First-principles data

formula  symmetry  system  functional  remark  E_form [eV]
hafnium titanium tin sulfide (HfTiSnS6)  -  neutral sulfur vacancy defect (site 1 of 2) in a sheet, 36-atom cell, chemical potentials of the pure elements  HSE  doubtful: it includes the strain energy of another functional's geometry  1.4
CaZnGe  P-6m2  neutral Zn vacancy (site 1 of 2), 36-atom cell, from the pure elements  DFT-LDA  doubtful: it includes the strain energy of another functional's geometry  1.3
rhombohedral vanadium molybdenum fluoride (VMoF6)  R-3  neutral antisite molybdenum on the vanadium sublattice, 32-atom cell, chemical potentials of the pure elements  r²SCAN  doubtful: two programs disagree under PBEsol  2.9
trigonal ytterbium zinc arsenide (YbZn2As2)  P-3m1  neutral ytterbium vacancy defect, 30-atom cell, chemical potentials of the pure elements  GGA-PBEsol  -  2.7
monoclinic Sn2TaSSe5  Cm  neutral selenium vacancy defect (site 3 of 5), 27-atom cell, chemical potentials of the pure elements  HSE06+D3(BJ)  doubtful: it includes the strain energy of another functional's geometry  1.8
monoclinic silver gold sulfide (AgAuS)  P2_1/m  neutral sulfur vacancy defect, 36-atom cell, chemical potentials of the pure elements  r²SCAN+D3(BJ)  doubtful: it includes the strain energy of another functional's geometry  2.5
tetragonal NbCo2Al3 intermetallic  P4/mmm  neutral cobalt vacancy defect, 24-atom cell, chemical potentials of the pure elements  BLYP  doubtful: it includes the strain energy of another functional's geometry  0.7
Ti6CuAl5  Cmmm  neutral Ti-on-Al antisite (site 2 of 3), 36-atom cell, from the pure elements  GGA-PBEsol  -  1.2
trigonal barium scandium iridium oxide (BaScIrO6)  P312  neutral iridium self-interstitial, 27-atom cell, chemical potentials of the pure elements  r²SCAN  doubtful  -1.8
rhombohedral strontium lanthanum oxide (Sr3La4O9)  R3  neutral antisite strontium on the lanthanum sublattice (site 2 of 4), 32-atom cell, chemical potentials of the pure elements  r²SCAN+D4  -  3.9
cubic Ti6Rh7Al16 intermetallic  Fm-3m  neutral aluminum vacancy defect (9-fold site), 29-atom cell, chemical potentials of the pure elements  SCAN  doubtful: it includes the strain energy of another functional's geometry  3.0
trigonal magnesium mercury zinc telluride (Mg2HgZn3Te6)  P3m1  neutral antisite zinc on the magnesium sublattice (site 2 of 2), 36-atom cell, chemical potentials of the pure elements  HSE  -  0.8
tetragonal Cu2ScLuO2Se2  P4mm  neutral copper vacancy defect, 32-atom cell, chemical potentials of the pure elements  GGA-PBEsol  -  0.0
trigonal hafnium zirconium niobium sulfide (Hf2ZrNb2S10)  P3m1  neutral sulfur vacancy defect (site 9 of 10), 45-atom cell, chemical potentials of the pure elements  PET-OMat-S (machine-learned potential)  doubtful: it includes the strain energy of another functional's geometry  1.6
Sn2Se3  R-3m  neutral Sn vacancy, 35-atom cell, Sn-rich  rVV10  -  1.7
trigonal zirconium titanium niobium nitride (Zr2TiNb3N6)  P3m1  neutral antisite titanium on the niobium sublattice (site 2 of 3), 48-atom cell, chemical potentials of the pure elements  vdW-DF3-opt1  doubtful: it includes the strain energy of another functional's geometry  -0.8